Calculated properties

| Compound | Space group | Method | Density of states within about 0.4 eV of the Fermi level [states/eV per atom] | Largest spin moment on one atom [μB] | Largest orbital moment on one atom, in size [μB] |
|---|---|---|---|---|---|
| Cu1 Fe1 Ni1 Pt1 | I-4m2 | PBEsol+SOC | 0.660 | 2.967 | 0.080 |